Calculated properties

When aqueous [Cr(HO2)(H2O)5]²⁺ (octahedral, quartet, ligand bound by 1 O, protonated at O; ligand, in any protonation state: peroxide) is calculated with ωB97M-V/SMD//B3LYP-D4 with no outer waters, the IAO-derived charge on the chromium atom is 1.56 e, the intrinsic atomic orbital (IAO) charge of the HO2 ligand is -0.50 e, the mean IAO charge of the aqua ligands is 0.19 e, the max q_IAO(H) is 0.450 e and the spin density condensed to the chromium atom is 2.94.
We ran ωB97M-V/SMD//B3LYP-D4 with no outer waters on aqueous-phase [CrF2(OH)(H2O)3] (octahedral, spin multiplicity 4) and found that its IAO-derived charge on the chromium atom is 1.57 e, its mean IAO charge of the coordinated fluorine atoms is -0.72 e, its mean IAO charge of the aqua ligands is 0.15 e, its net charge of the coordinated OH group in the intrinsic atomic orbital basis is -0.61 e, its max q_IAO(H) is 0.438 e and its spin density condensed to the chromium atom is 2.85.
We ran ωB97M-V/SMD//B3LYP-D4 with no outer waters on [CrF3(OH)2(H2O)]²⁻ dissolved in water (octahedral, spin multiplicity 4) and found that its IAO-derived charge on the chromium atom is 1.56 e, its mean IAO charge of the coordinated fluorine atoms is -0.76 e, its IAO fragment charge of coordinated H2O is 0.11 e, its ⟨q_IAO⟩ of the OH ligands is -0.69 e, its max q_IAO(H) is 0.425 e and its spin density condensed to the chromium atom is 2.86.
We ran ωB97M-V/SMD//B3LYP-D4 with no outer waters on [CrF(OH)(H2O)4]⁺ in aqueous solution (octahedral, spin multiplicity 4) and found that its IAO-derived charge on the chromium atom is 1.57 e, its F ligand charge (IAO) is -0.67 e, its net charge of the coordinated OH group in the intrinsic atomic orbital basis is -0.57 e, its mean IAO charge of the aqua ligands is 0.17 e, its max q_IAO(H) is 0.443 e and its spin density condensed to the chromium atom is 2.87.
When [CrF2(OH)2(H2O)2]⁻(aq) (octahedral, spin multiplicity 4) is calculated with ωB97M-V/SMD//B3LYP-D4 with no outer waters, the IAO-derived charge on the chromium atom is 1.54 e, the mean IAO charge of the coordinated fluorine atoms is -0.74 e, the mean IAO charge of the aqua ligands is 0.12 e, the ⟨q_IAO⟩ of the OH ligands is -0.65 e, the max q_IAO(H) is 0.429 e and the spin density condensed to the chromium atom is 2.86.
We ran ωB97M-V/SMD//B3LYP-D4 with no outer waters on aqueous [CrCl4(OH)(H2O)]²⁻ (octahedral, quartet) and found that its IAO-derived charge on the chromium atom is 1.28 e, its mean IAO charge of the coordinated chlorine atoms is -0.69 e, its IAO fragment charge of coordinated H2O is 0.11 e, its net charge of the coordinated OH group in the intrinsic atomic orbital basis is -0.63 e, its max q_IAO(H) is 0.419 e and its spin density condensed to the chromium atom is 2.97.
We ran ωB97M-V/SMD//B3LYP-D4 with no outer waters on aqueous [Cr(C3H4N2)(OH)(H2O)4]²⁺ (octahedral, quartet, ligand bound by 1 ring N, protonated at ring N; ligand, in any protonation state: pyrazole) and found that its IAO-derived charge on the chromium atom is 1.53 e, its intrinsic atomic orbital charge on the pyrazole ligand is 0.26 e, its mean IAO charge of the aqua ligands is 0.19 e, its net charge of the coordinated OH group in the intrinsic atomic orbital basis is -0.53 e, its max q_IAO(H) is 0.449 e and its spin density condensed to the chromium atom is 2.92.
We ran ωB97M-V/SMD//B3LYP-D4 with no outer waters on [CrF5(H2O)]²⁻ dissolved in water (octahedral, spin multiplicity 4) and found that its IAO-derived charge on the chromium atom is 1.63 e, its mean IAO charge of the coordinated fluorine atoms is -0.75 e, its IAO fragment charge of coordinated H2O is 0.12 e, its max q_IAO(H) is 0.427 e and its spin density condensed to the chromium atom is 2.83.